First-principles data

compound & space group & case & method & result \\
\hline
Li$_2$AlIrO$_4$ & #10 & -1% biaxial strain parallel to (100) & HSE06 & computed electronic band gap 3.24 eV \\
AgTl$_3$As$_2$Se$_2$ & #115 & - & r²SCAN & atomic volume 30.1 Å³/atom \\